Calculated properties

crystal & case & method & remark & result \\
\hline
reaction Ru(cymene)(tmm)* → Ru(cymene)* + tmm* on Ru(0001) & cymene: p-cymene, tmm: trimethylenemethane & RPBE//rev-vdW-DF2 & the path may rise further; only an estimate, as no saddle converged & energy of the transition state relative to the gas-phase reactant 2.12 eV \\
reaction Mo(CH2CHCH2)Cp(CO)2* → Mo(cyclo[CCHCHCHCH])(CH2CHCH2)(CO)2* + H* on Mo(110) precovered with 2.9 CH2CHCH2 per nm² & cell cross-section 1.75 nm^2 & optB88-vdW//rev-vdW-DF2 & the same calculation in rev-vdW-DF2 missed its lab check on clean surfaces' barriers; the layer rearranges into a higher form than its reference, and a lower one may exist; the search may have missed a lower arrangement of the layer & energy of the transition state relative to the gas-phase reactant -1.36 eV; energy of the transition state less that on the clean surface, both relative to the gas 2.44 eV \\